Simulation summary

[PET-MAD (a learned potential)] Si hopping along C(for Si²⁺)-NH(for O)-Si³⁺ at a Si(001)/SiO2 interface, model A (across 18: Si-O-Si 144°): formation energy (reference: atom in c-Si) = 3.09 eV, E_final − E_initial for the jump = -3.23 eV
[HSE06] S jumping along the 135° Si(II)–O–Si(III) linkage (no. 12) in Si(111)/SiO2 interface model A: formation energy (reference: atom in c-Si) = 0.862 eV, E_final − E_initial for the jump = 0.238 eV, migration energy barrier = 0.997 eV
[HSE06 (CP2K, on relaxed structures)] O–Si(IV)–O diffusion step for arsenic at the model D interface between Si(111) and SiO2 (around site 24, with Si–O–Si angles of 145° and 134°): formation energy (reference: atom in c-Si) = 3.14 eV, E_final − E_initial for the jump = 1.06 eV
[HSE06] C hopping along O-Si⁴⁺-O at a Si(001)/SiO2 interface, model B (around 32: Si-O-Si 157° and 152°) at +4.0% strain: formation energy (reference: atom in c-Si) = 3.72 eV, E_final − E_initial for the jump = 0.486 eV
[HSE06 (VASP, on relaxed structures, force limit: 0.02, mesh: 4)] single Rb hop via Si⁰-Si²⁺-O (Si(001)/SiO2 interface, model A, entry #12, r(Si-Si) = 2.33 Å, θ(Si-O-Si) = 138°): formation energy (reference: atom in c-Si) = -3.32 eV, migration energy barrier = 0.0758 eV
[PET-MAD (a learned potential)] B migration along O–Si⁴⁺–O at the Si(111)/SiO2 interface (model A, site 8, Si–O–Si angles 131° and 117°): formation energy (reference: atom in c-Si) = 3.10 eV, E_final − E_initial for the jump = -0.0673 eV
[HSE06] Tl hopping along Si³⁺-Si³⁺-O in amorphous SiO2 with an oxygen vacancy (entry 2: Si-Si 2.32 Å, Si-O-Si 117°) at +0.2% strain: formation energy (reference: atom in c-Si) = 1.93 eV, E_final − E_initial for the jump = -2.52 eV, migration energy barrier = 0.26 eV
[PET-MAD (a learned potential)] O hopping along O-Si⁴⁺-O in amorphous SiO2, model E (around 1: Si-O-Si 112° and 160°): formation energy (reference: atom in c-Si) = 4.86 eV, migration energy barrier = 2.14 eV
[HSE06] Si(001)/SiO2 interfacial Sb hop (path Si⁰-Si³⁺-O, model B, entry #5, r(Si-Si) = 2.34 Å, θ(Si-O-Si) = 137°, strain +0.4%): formation energy (reference: atom in c-Si) = 1.30 eV, E_final − E_initial for the jump = 0.943 eV, migration energy barrier = 1.66 eV
[PET-MAD (a learned potential)] silicon migration pathway O–Si(IV)–O at the interface between (110) silicon and SiO2 (model A, around site 8, 129° and 153° Si–O–Si angles): formation energy (reference: atom in c-Si) = 3.81 eV, E_final − E_initial for the jump = -0.300 eV
[PET-MAD (a learned potential)] phosphorus jump along the Si²⁺–O–Si⁴⁺ bridge (across 24, Si–O–Si angle of 148°) with its Si⁴⁺ replaced by germanium at the model A SiO2/Si(001) interface: formation energy (reference: atom in c-Si) = 3.24 eV, migration energy barrier = 0.727 eV
[HSE06] B hopping along Si³⁺-Si³⁺-Se(for O) at a thick Si(001)/SiO2 interface, model G (entry 3: Si-Si 2.28 Å, Si-O-Si 126°): formation energy (reference: atom in c-Si) = 2.13 eV, E_final − E_initial for the jump = 0.853 eV, migration energy barrier = 1.93 eV
[PET-MAD (a learned potential)] silicon jump along the O–Hf–O linkage, where hafnium replaces Si⁴⁺, around site 19 (Si–O–Si bond angles 144° and 155°) in Si(001)–SiO2 interface model A strained by +0.7%: formation energy (reference: atom in c-Si) = 3.24 eV, migration energy barrier = 1.29 eV
[PET-MAD (a learned potential)] Si hopping along Si⁰-Ge(for Si²⁺)-O at a Si(110)/SiO2 interface, model D (entry 25: Si-Si 2.35 Å, Si-O-Si 134°): formation energy (reference: atom in c-Si) = 2.52 eV, E_final − E_initial for the jump = -0.0859 eV
[PET-MAD (a learned potential)] N jump along Si⁰–Si³⁺–O at Si(001)/SiO2 with interface roughness (entry 19, d_Si–Si = 2.35 Å, θ_Si–O–Si = 140°): formation energy (reference: atom in c-Si) = -1.69 eV, migration energy barrier = 4.31 eV
[PET-MAD (a learned potential)] Na migration along O–Si⁴⁺–O at the Si(001)/SiO2 interface (model A, site 3, Si–O–Si angles 124° and 162°): formation energy (reference: atom in c-Si) = -0.678 eV, migration energy barrier = 0.0112 eV
[HSE06] Pb jump via Si(0)-Si(+1)-O (entry 45, Si-Si distance 2.39 Å, Si-O-Si angle 141°) in model C of the +3.2%-strained Si(110)-SiO2 interface: formation energy (reference: atom in c-Si) = 2.61 eV, E_final − E_initial for the jump = -1.47 eV
[r2SCAN (CP2K, on a learned potential's structure, mesh: 2)] Ge hopping along Si²⁺-S(for O)-Si⁴⁺ at a Si(001)/SiO2 interface, model A (across 19: Si-O-Si 144°): formation energy (reference: atom in c-Si) = 3.86 eV, E_final − E_initial for the jump = -0.171 eV
[r2SCAN (VASP, on a learned potential's structure, mesh: 2, spin orbit: False)] Si hopping along O-Sn(for Si⁴⁺)-O at a rough Si(001)/SiO2 interface (around 13: Si-O-Si 132° and 121°) at +6.0% strain: formation energy (reference: atom in c-Si) = 0.776 eV, E_final − E_initial for the jump = 0.221 eV
[r2SCAN (VASP, relaxed, arrangements: 3)] single Al hop via Si⁰-Si²⁺-O (Si(001)/SiO2 interface, model A, entry #55, r(Si-Si) = 2.37 Å, θ(Si-O-Si) = 148°): formation energy (reference: atom in c-Si) = 3.24 eV, E_final − E_initial for the jump = -2.05 eV
[PET-MAD (a learned potential)] O–Si⁴⁺–O hop of Te around site 105 (∠Si–O–Si = 144° and 167°) in a-SiO2 with one V_O at strain ε = -1.0%: formation energy (reference: atom in c-Si) = 2.30 eV, E_final − E_initial for the jump = -0.259 eV
[HSE06] Si⁰ → Si²⁺ → O hop of Ga in Si(110)/SiO2 interface model E (entry 32, d_Si-Si = 2.33 Å, θ_Si-O-Si = 138°): formation energy (reference: atom in c-Si) = 3.18 eV, E_final − E_initial for the jump = -0.745 eV, migration energy barrier = 0.581 eV
[r2SCAN (VASP, on a learned potential's structure, spin orbit: False)] As migration step via Si(+1)–O–Sn (Sn occupying the Si(+4) position) at crossing 34 (164° Si–O–Si angle) of the -2.0%-strained model A Si(110)–SiO2 boundary: formation energy (reference: atom in c-Si) = 3.09 eV, E_final − E_initial for the jump = -0.721 eV
[PET-MAD (a learned potential)] As hopping along O-Si⁴⁺-S(for O) at a Si(110)/SiO2 interface, model E (around 20: Si-O-Si 148° and 132°) at -5.0% strain: formation energy (reference: atom in c-Si) = 5.01 eV, E_final − E_initial for the jump = -1.03 eV
[PET-MAD (a learned potential)] Rn hopping along O-Si⁴⁺-O in amorphous SiO2, model A (around 60: Si-O-Si 133° and 140°): formation energy (reference: atom in c-Si) = -6.38 eV, E_final − E_initial for the jump = 0.904 eV
[HSE06] germanium diffusing along Si³⁺–O–Si⁴⁺ bridge 3 (bond angle 124°) in SiO2/Si(111) interface model A strained by -1.0%: formation energy (reference: atom in c-Si) = 4.38 eV, E_final − E_initial for the jump = 1.26 eV
[PET-MAD (a learned potential)] phosphorus diffusion via the O–Si⁴⁺–O path around site 20 (∠Si–O–Si = 137° and 133°) in Si(110)/SiO2 interface model C: formation energy (reference: atom in c-Si) = 4.09 eV, E_final − E_initial for the jump = 0.654 eV
[HSE06] Si hopping along C(for Si²⁺)-O-Ge(for Si³⁺) at a Si(111)/SiO2 interface, model A (across 12: Si-O-Si 135°): formation energy (reference: atom in c-Si) = 0.935 eV, migration energy barrier = 2.75 eV
[HSE06] N hopping along Ge(for Si⁰)-Ge(for Si³⁺)-S(for O) at a rough Si(001)/SiO2 interface (entry 19: Si-Si 2.35 Å, Si-O-Si 140°): formation energy (reference: atom in c-Si) = -0.22 eV, migration energy barrier = 2.12 eV
[HSE06] Si hopping along O-C(for Si⁴⁺)-O at a Si(110)/SiO2 interface, model B (around 1: Si-O-Si 123° and 124°): formation energy (reference: atom in c-Si) = 2.20 eV, E_final − E_initial for the jump = -0.527 eV
[PET-MAD (a learned potential)] Pb jump along Si(0)–Ge–O with Ge substituted for Si(III) at the SiO2/Si(001) interface (model A, entry 5, r(Si–Si) = 2.33 Å, θ(Si–O–Si) = 131°, strain ε = +7.5%): formation energy (reference: atom in c-Si) = 0.195 eV, E_final − E_initial for the jump = 1.36 eV
[PET-MAD (a learned potential)] Ge hopping along O-Sn(for Si⁴⁺)-O at a rough Si(001)/SiO2 interface (around 10: Si-O-Si 128° and 127°): formation energy (reference: atom in c-Si) = 0.0863 eV, E_final − E_initial for the jump = 2.96 eV